At the transition-state theory on HSE06-D3(BJ)//r2SCAN+rVV10 level, the reaction O-[C3H9Si]* + ZrCl4 → O-ZrCl3* + [C3H9Si]Cl at a full inhibitor layer of (dimethylamino)trimethylsilane (bound by SiMe3(NMe2) + H* → SiC3H9* + C2H7N; 2.8 per nm²) on amorphous SiO2 with 4.1 OH per nm² (1.45 nm² cell, gas at 10 Pa) (remark: not checked against measurements; one patch of a glass that a learned potential made; the slab has a lower form; with estimated vibrations) shows a log10 of the net rate per site in s⁻¹ at 150 °C, ignoring competing reactions of -14.6, a log10 of the net rate per site in s⁻¹ at 250 °C, ignoring competing reactions of -12.1 and a log10 of the net rate per site in s⁻¹ at 350 °C, ignoring competing reactions of -10.4.